DFT results

1. bare Mo(110) slab, surface Mo atom (bonded to 10 Mo, and to C of the adsorbate; level with the adsorbate-free surface's top heavy atom) beside intact adsorbed CO, θ = 0.89 nm⁻²: PBEsol ΔSCF on r²SCAN+rVV10 geometries Mo 3d5/2 core-level binding energy relative to E_F (calibrated against one experimental peak) 227.75 eV, ΔE_B(Mo 3d5/2) relative to the substrate line -0.14 eV